Simulation summary

| Formula | Space group | System | Method | Energy relative to the unstrained cell [meV/atom] | Mean in-plane stress, positive in tension [GPa] |
|---|---|---|---|---|---|
| hexagonal lanthanum(III) oxide | - | +2.4% biaxial strain in the (10-10) plane, other dimensions held | GGA-PBEsol | 13.44 | 5.620 |
| Al1 B2 N3 | P-4m2 | +1.5% biaxial strain in the (001) plane, other dimensions held | GGA-PBEsol | 6.871 | 10.20 |